Simulation summary

Q: What does CHGNet 0.3.0+D3(BJ) (machine-learned potential) give for orthorhombic SiSe<sub>2</sub> (under biaxial strain of -0.75% in the (001) plane)?
A: The softest optical mode frequency at q = 0 (negative if unstable) is 48.98 cm-1.

Task: estimate the PBEsol result for orthorhombic GaAl<sub>2</sub>AsSb<sub>2</sub> (Imm2).
Answer: softest optical mode frequency at q = 0 (negative if unstable) 60.75 cm-1

Q: What does AM05 give for PtLiSi (F-43m) (+2% biaxial strain in the (001) plane)?
A: The softest optical mode frequency at q = 0 (negative if unstable) is 253.8 cm-1.

Q: What does PBE give for GeSnO3 (Pm-3m)?
A: The softest optical mode frequency at q = 0 (negative if unstable) is -232.1 cm-1.

Task: estimate the PBE result for cubic ZrO2 (Fm-3m).
Answer: softest optical mode frequency at q = 0 (negative if unstable) 216.6 cm-1

Q: What does GFN1-xTB (tight binding) give for monoclinic Ga<sub>5</sub>AlN<sub>6</sub> (Cm)?
A: The softest optical mode frequency at q = 0 (negative if unstable) is 96.43 cm-1.

Q: What does SevenNet-0 (machine-learned potential) give for tetragonal Ba<sub>4</sub>HfZrPb<sub>2</sub>O<sub>12</sub> (P4/mmm)?
A: The softest optical mode frequency at q = 0 (negative if unstable) is -115.1 cm-1.

Q: What does GFN1-xTB (tight binding) give for In6P5As (C222) (-1.6% biaxial strain in the (001) plane)?
A: The softest optical mode frequency at q = 0 (negative if unstable) is 41.37 cm-1.

Q: What does PBE give for rhombohedral Al<sub>2</sub>O<sub>3</sub> (R3m)?
A: The softest optical mode frequency at q = 0 (negative if unstable) is 220.2 cm-1, the average electronic part of the relative permittivity is 3.282 and the polarization-averaged long-wavelength refractive index is 1.812.
As measured, Al2O3 (phase not stated) has an electronic permittivity of 3.1 (square of refractive index) and a refractive index of 1.768 (wavelength and polarisation not clearly stated).

Q: What does PET-MAD-S 1.6 (machine-learned potential) give for trigonal Li<sub>6</sub>Pb<sub>5</sub>Al (P3m1)?
A: The softest optical mode frequency at q = 0 (negative if unstable) is 12.72 cm-1.

Task: estimate the Stillinger-Weber (force field) result for rhombohedral Zn<sub>5</sub>S<sub>4</sub>Se (R3m).
Answer: softest optical mode frequency at q = 0 (negative if unstable) 46.75 cm-1

Q: What does GFN1-xTB (tight binding) give for trigonal SiGe (P-3m1) (uniaxial strain ∥ [0001]: -1.5%)?
A: The softest optical mode frequency at q = 0 (negative if unstable) is 50.33 cm-1.

Q: What does PET-MAD-S 1.6 (machine-learned potential) give for CuPt-ordered Ga<sub>2</sub>PAs?
A: The softest optical mode frequency at q = 0 (negative if unstable) is 71.11 cm-1.

Task: estimate the PBE+D3(BJ) result for 3C-SiC (uniaxial strain ∥ [001]: -0.5%).
Answer: softest optical mode frequency at q = 0 (negative if unstable) 796.8 cm-1

Task: estimate the PBE result for tetragonal Ca<sub>2</sub>TiSnO<sub>6</sub> (I4/m).
Answer: softest optical mode frequency at q = 0 (negative if unstable) -139.2 cm-1

Q: What does GFN1-xTB (tight binding) give for Al8As7Bi (Pmm2)?
A: The softest optical mode frequency at q = 0 (negative if unstable) is -48.78 cm-1.

Q: What does SevenNet-0 (machine-learned potential) give for trigonal Al<sub>4</sub>PAs<sub>2</sub>Sb (P3m1)?
A: The softest optical mode frequency at q = 0 (negative if unstable) is 43.14 cm-1.

Task: estimate the PET-OMat-S (machine-learned potential) result for orthorhombic MgCoO<sub>2</sub> (Pmn2<sub>1</sub>).
Answer: softest optical mode frequency at q = 0 (negative if unstable) 108.1 cm-1

Q: What does MACE-MPA-0 (machine-learned potential) give for alumotantite (AlTaO<sub>4</sub>) (+1.6% biaxial (010) strain at constant perpendicular cell length)?
A: The softest optical mode frequency at q = 0 (negative if unstable) is 72.54 cm-1.

Q: What does PET-MAD-S 1.6 (machine-learned potential) give for CsCl-type MgSc (uniaxial strain ∥ [110]: +1%)?
A: The softest optical mode frequency at q = 0 (negative if unstable) is 270.0 cm-1.

Q: What does Stillinger-Weber (force field) give for Hg2SSe (P3m1)?
A: The softest optical mode frequency at q = 0 (negative if unstable) is 23.90 cm-1.

Task: estimate the MACE-MPA-0 (machine-learned potential) result for orthorhombic RhCo<sub>3</sub> (Cmmm).
Answer: softest optical mode frequency at q = 0 (negative if unstable) 105.7 cm-1

Q: What does MACE-MPA-0+D3(BJ) (machine-learned potential) give for Cu2O (Pn-3m) (-1.5% uniaxial strain along [111])?
A: The softest optical mode frequency at q = 0 (negative if unstable) is 49.67 cm-1.

Task: estimate the PBE result for trigonal Cu<sub>2</sub>InGaO<sub>4</sub> (P-3m1) (under biaxial strain of +2.4% in the (0001) plane).
Answer: softest optical mode frequency at q = 0 (negative if unstable) 42.24 cm-1

Task: estimate the PBEsol result for NaCl (uniaxial strain ∥ [111]: -3%).
Answer: softest optical mode frequency at q = 0 (negative if unstable) 170.4 cm-1, average electronic part of the relative permittivity 2.581, polarization-averaged long-wavelength refractive index 1.607 and extraordinary minus ordinary refractive index 0.000
When unstrained NaCl (Fm-3m) is measured, the electronic permittivity is 2.25 (table mostly at 300 K) and the refractive index is 1.54 (visible).

Q: What does PET-OMat-S (machine-learned potential) give for Rb5AgTe3 (P-62m) (on the lattice of K5AgTe3)?
A: The softest optical mode frequency at q = 0 (negative if unstable) is -25.72 cm-1.

Task: estimate the PET-OMat-S (machine-learned potential) result for hexagonal Ta<sub>2</sub>Nb<sub>2</sub>CrWN<sub>6</sub> (P-6).
Answer: softest optical mode frequency at q = 0 (negative if unstable) 139.8 cm-1

Q: What does SevenNet-0 (machine-learned potential) give for hexagonal CaIn<sub>2</sub>AsP (P6<sub>3</sub>mc)?
A: The softest optical mode frequency at q = 0 (negative if unstable) is 29.66 cm-1.

Q: What does SevenNet-l3i5 (machine-learned potential) give for B2 CoFe (Pm-3m) (under biaxial strain of -1% in the (001) plane)?
A: The softest optical mode frequency at q = 0 (negative if unstable) is 175.0 cm-1.

Task: estimate the PBE result for trigonal InAl<sub>2</sub>AsSb<sub>2</sub> (P3m1).
Answer: softest optical mode frequency at q = 0 (negative if unstable) 36.95 cm-1

Q: What does r²SCAN give for cubic CePdSn (F-43m)?
A: The softest optical mode frequency at q = 0 (negative if unstable) is 108.5 cm-1.

Task: estimate the MACE-MPA-0 (machine-learned potential) result for tetragonal IrCo<sub>4</sub> (I4/mmm).
Answer: softest optical mode frequency at q = 0 (negative if unstable) 99.79 cm-1